## Zr2TiPt3GeSi2 [Imm2, no. 44], under +1.5% shear between [010] and [001]
PBE0 results
theoretical direct gap Eg,dir: 2.562 eV

## HfSnTe4 [I-4]
HISS+SOC results
theoretical direct gap Eg,dir: 1.287 eV

## Cs3F2Br [P-3m1, no. 164]
HSE12+SOC results
theoretical direct gap Eg,dir: 5.616 eV

## In3Al2Sb5 [R3m]
DD-r2SCANH results
theoretical direct gap Eg,dir: 0.910 eV

## half-Heusler TaIrGe, biaxially strained by +1.6% in the (110) plane
DFT-HSE06 results
theoretical direct gap Eg,dir: 2.226 eV

## ScInAlN3 [P3m1, no. 156]
DFT-r2SCAN results
theoretical direct gap Eg,dir: 2.671 eV

## CdZn2Te3 [Cc, no. 9], biaxially strained by +1.5% in the (001) plane
DFT-HSE06 results
theoretical direct gap Eg,dir: 1.767 eV

## NaAgGa2S2Te2 [C2, no. 5]
DFT-HSE06 results
theoretical direct gap Eg,dir: 2.227 eV
hole conductivity effective mass (directional harmonic mean): 0.489 m0
arithmetic mean of the Voigt and Reuss shear moduli: 15.62 GPa
VRH Young's modulus: 40.82 GPa
Voigt-Reuss-Hill Poisson ratio ν_VRH: 0.306
polycrystalline longitudinal elastic wave velocity vl: 3.491 km/s

## B4NP2As [R3m, no. 160]
mBJ results
theoretical direct gap Eg,dir: 0.761 eV

## AlPSiS [P3m1, no. 156]
r2SCAN0 results
theoretical direct gap Eg,dir: 3.702 eV

## CdHgZn2S4 [Cm, no. 8], uniaxially strained by -1.5% along [010]
sX-LDA results
theoretical direct gap Eg,dir: 1.677 eV

## Ba4N2HI [R-3m, no. 166]
DFT-HSE06 results
theoretical direct gap Eg,dir: 2.070 eV